Calculated properties

| Formula | System | Method | Remark | Elastic stiffness C44 [GPa] | Elastic stiffness C55 [GPa] | Elastic stiffness C66 [GPa] |
|---|---|---|---|---|---|---|
| Pca21-phase ZrO2 with calcium on 3.12% of its cation sites, 1.56% of its O sites vacant to compensate and a further 1.56% vacant without compensation | fully relaxed, one Zr31CaO62 special quasirandom structure (SQS), single-domain, x_1 along the long axis and x_3 along P, with P referenced to fluorite | DFT (PBEsol) | not checked against measurements | 75 | 75 | 105 |
| polar orthorhombic (Pca21) ZrO2 with Y on 6.25% of the cation sites and compensating vacancies on 1.56% of the O sites | (001) film, -3% biaxial strain, Zr30Y2O63 SQS cell, single domain, axis 1 = long axis, axis 3 ∥ P (fluorite reference) | DFT (PBEsol) | not checked against measurements | 79 | 84 | 128 |
| Ca,Nb-codoped polar orthorhombic Hf0.5Zr0.5O2 (Pca2₁) with 6.25% Ca and 12.5% Nb on the cation sites | fully relaxed, one Hf13Zr13Nb4Ca2O64 special quasirandom structure (SQS), single-domain, x_1 along the long axis and x_3 along P, with P referenced to fluorite | DFT-LDA | not checked against measurements | 84 | 90 | 128 |
| polar orthorhombic (Pca21) HfO2 with Sn on 6.25% of the cation sites | (111) film, +2% biaxial strain, Hf30Sn2O64 SQS cell, single domain, axis 1 = long axis, axis 3 ∥ P (fluorite reference) | DFT-LDA | not checked against measurements | 90 | 75 | 123 |
| ZrO2 in the polar orthorhombic Pca2_1 structure with Gd replacing 6.25% and Ti replacing 3.12% of the cations, charge-balanced by vacancies on 1.56% of the O sites | fully relaxed, one Zr29Gd2TiO63 special quasirandom structure (SQS), single-domain, x_1 along the long axis and x_3 along P, with P referenced to fluorite | DFT (PBEsol) | not checked against measurements | 72 | 69 | 104 |
| Gd,Ta-codoped polar orthorhombic HfO2 (Pca2₁) with 3.12% Gd and 3.12% Ta on the cation sites | fully relaxed, one Hf30GdTaO64 special quasirandom structure (SQS), single-domain, x_1 along the long axis and x_3 along P, with P referenced to fluorite | DFT (PBEsol) | not checked against measurements | 90 | 90 | 131 |
| polar orthorhombic (Pca21) Hf0.5Zr0.5O2 with Ce on 18.8% of the cation sites | fully relaxed, one Hf13Zr13Ce6O64 special quasirandom structure (SQS), single-domain, x_1 along the long axis and x_3 along P, with P referenced to fluorite | r²SCAN+rVV10 | not checked against measurements | 81 | 76 | 108 |
| polar o-phase of Hf0.5Zr0.5O2 (Pca2₁) | (001) film, +1% biaxial strain, Hf16Zr16O64 SQS cell, single domain, axis 1 = long axis, axis 3 ∥ P (fluorite reference) | DFT (PBEsol) | not checked against measurements | 85 | 82 | 117 |
| polar orthorhombic (Pca21) HfO2 with Bi on 12.5% of the cation sites and compensating vacancies on 3.12% of the O sites | fully relaxed, one Hf28Bi4O62 special quasirandom structure (SQS), single-domain, x_1 along the long axis and x_3 along P, with P referenced to fluorite | DFT-LDA | not checked against measurements | 82 | 43 | 107 |
| polar orthorhombic (Pca21) HfO2 with Sr on 6.25% of the cation sites and compensating vacancies on 3.12% of the O sites | (111) film, 0% biaxial strain, Hf30Sr2O62 SQS cell, single domain, axis 1 = long axis, axis 3 ∥ P (fluorite reference) | r²SCAN+rVV10 | not checked against measurements | 92 | 82 | 113 |
| polar orthorhombic (Pca21) HfO2 with Sr on 3.12% of the cation sites and compensating vacancies on 1.56% of the O sites | (111) film at 0% biaxial strain, one quasi-random Hf31SrO63 cell, single domain, axis 1 the long one and 3 along the polarization as counted from fluorite | r2SCAN meta-GGA | not checked against measurements | 93 | 85 | 122 |
| polar orthorhombic (Pca21) HfO2 with V on 12.5% of the cation sites and compensating vacancies on 3.12% of the cation sites | stress-free, one quasi-random Hf27V4O64 cell, single domain, axis 1 the long one and 3 along the polarization as counted from fluorite | r²SCAN+rVV10 | not checked against measurements | 74 | 57 | 93 |
| polar orthorhombic (Pca21) Hf0.5Zr0.5O2 with Pb on 3.12% of the cation sites and compensating vacancies on 1.56% of the O sites | stress-free, one quasi-random Zr16Hf15PbO63 cell, single domain, axis 1 the long one and 3 along the polarization as counted from fluorite | r²SCAN+rVV10 | not checked against measurements | 89 | 88 | 121 |
| polar orthorhombic (Pca21) ZrO2 with Ti on 6.25% of the cation sites | (111) film, +3% biaxial strain, Zr30Ti2O64 SQS cell, single domain, axis 1 = long axis, axis 3 ∥ P (fluorite reference) | DFT-LDA | not checked against measurements | 67 | -3 | 75 |
| ZrO2 in the polar orthorhombic Pca2_1 structure with Ta replacing 12.5% of the cations and 3.12% of the cation sites left empty for charge compensation | fully relaxed, one Zr27Ta4O64 special quasirandom structure (SQS), single-domain, x_1 along the long axis and x_3 along P, with P referenced to fluorite | r2SCAN meta-GGA | not checked against measurements | 76 | 76 | 112 |
| Pca21-phase HfO2 with aluminum on 6.25% of its cation sites, 1.56% of its O sites vacant to compensate and a further 1.56% vacant without compensation | fully relaxed, one Hf30Al2O62 special quasirandom structure (SQS), single-domain, x_1 along the long axis and x_3 along P, with P referenced to fluorite | DFT (PBEsol) | not checked against measurements | 74 | 68 | 112 |
| polar orthorhombic (Pca21) ZrO2 with Ti on 9.38% of the cation sites | fully relaxed, one Zr29Ti3O64 special quasirandom structure (SQS), single-domain, x_1 along the long axis and x_3 along P, with P referenced to fluorite | HSE06 hybrid DFT | not checked against measurements | 82 | 58 | 103 |
| polar orthorhombic (Pca21) Hf0.5Zr0.5O2 with Be on 3.12% of the cation sites and compensating vacancies on 1.56% of the O sites | (001) film, +2% biaxial strain, Zr16Hf15BeO63 SQS cell, single domain, axis 1 = long axis, axis 3 ∥ P (fluorite reference) | r²SCAN+rVV10 | not checked against measurements | 81 | 65 | 96 |
| Y-doped polar orthorhombic ZrO2 (Pca2₁) with Y on 12.5% of cation sites, compensating vacancies on 3.12% of O sites, and the dopants filling adjacent cation planes normal to b in turn | stress-free Zr28Y4O62 cell, monodomain, 1 = long axis, 3 = polarization direction with fluorite as the nonpolar reference | DFT (PBEsol) | not checked against measurements; the polar phase is strongly distorted | 64 | 56 | 83 |
| polar orthorhombic (Pca21) Hf0.5Zr0.5O2 with Y on 6.25% of the cation sites and compensating vacancies on 1.56% of the O sites | (111) film, +2% biaxial strain, Hf15Zr15Y2O63 SQS cell, single domain, axis 1 = long axis, axis 3 ∥ P (fluorite reference) | r²SCAN+rVV10 | not checked against measurements | 79 | 59 | 99 |
| polar orthorhombic (Pca21) HfO2 with Er on 6.25% of the cation sites and compensating vacancies on 1.56% of the O sites | (111) film, 0% biaxial strain, Hf30Er2O63 SQS cell, single domain, axis 1 = long axis, axis 3 ∥ P (fluorite reference) | DFT-LDA | not checked against measurements | 89 | 89 | 128 |
| ZrO2 in the polar orthorhombic Pca2_1 structure with Y replacing 6.25% and Ga replacing 6.25% of the cations, charge-balanced by vacancies on 3.12% of the O sites | fully relaxed, one Zr28Y2Ga2O62 special quasirandom structure (SQS), single-domain, x_1 along the long axis and x_3 along P, with P referenced to fluorite | r2SCAN meta-GGA | not checked against measurements; the polar phase is strongly distorted | 64 | 53 | 89 |
| Ca,Nb-codoped polar orthorhombic HfO2 (Pca2₁) with 3.12% Ca and 6.25% Nb on the cation sites | fully relaxed, one Hf29Nb2CaO64 special quasirandom structure (SQS), single-domain, x_1 along the long axis and x_3 along P, with P referenced to fluorite | DFT (PBEsol) | not checked against measurements | 88 | 89 | 129 |
| polar orthorhombic (Pca21) ZrO2 with Te on 6.25% of the cation sites | fully relaxed, one Zr30Te2O64 special quasirandom structure (SQS), single-domain, x_1 along the long axis and x_3 along P, with P referenced to fluorite | r²SCAN+rVV10 | not checked against measurements | 87 | 89 | 118 |